Calculated properties

Within r2SCAN+rVV10, HfCl4 adsorbed on a full inhibitor layer of ethanol (bound by EtOH + OH* → C2H5O* + H2O; 4.1 per nm²), less one molecule per cell, on amorphous TiO₂ with 4.1 OH per 100 Å² of surface (1.46 nm² surface unit cell) (remark: one patch of a glass that a learned potential made) is found to have a shortest distance from the molecule's Cl to the surface's Ti of 2.63 Å, a shortest distance from the molecule's Hf to the surface's O of 2.15 Å, a nearest-neighbor distance from the molecule's Hf to inhibitor O of 2.12 Å, a height of the precursor's Hf relative to the undisturbed layer's topmost non-H atom of -0.4 Å and a Bader charge of the adsorbate of -0.12 e. Chlorotrimethylsilane adsorbed on bare (100) face of TiN (1.16 nm² surface unit cell) was studied in r2SCAN+rVV10 (remark: its electronic state is in doubt), where its shortest distance from the molecule's Cl to the surface's Ti equals 2.80 Å and its Bader charge of the adsorbate equals -0.05 e. Within r2SCAN+rVV10, HfCl4 adsorbed on a full inhibitor layer of ethanol (bound by EtOH → C2H5O* + H*; 5.1 per nm²), less one molecule per cell, on bare C54-TiSi2(001) (1.57 nm² cell) (remark: the slab has a lower form) is found to have a shortest distance from the molecule's Cl to the surface's Ti of 3.70 Å, a height of the precursor's Hf relative to the undisturbed layer's topmost non-H atom of 1.5 Å and a Bader charge of the adsorbate of -0.02 e.